Calculated properties

* CuNi2F6 (No. 136): r²SCAN ρ 4.93 g/cm3, crystal binding energy relative to isolated atoms 4.15 eV/atom
* Na2Cu2ZrS4 (No. 12): r²SCAN ρ 3.91 g/cm3, energy above the lowest-energy combination of other phases 1 meV atom⁻¹, crystal binding energy relative to isolated atoms 4.27 eV/atom
* KCuZnTe2 (No. 119): GGA-PBE ρ 5.02 g/cm3, energy above the lowest-energy combination of other phases 36 meV atom⁻¹, crystal binding energy relative to isolated atoms 2.59 eV/atom; vs measured: KCuZnTe2 (tetragonal, I4/mmm): density = 5.172 g/cm³ (calculated from X-ray cell)
* Sr2AgZn2P3 (No. 186): HSE06 calculated electronic band gap 0.00 eV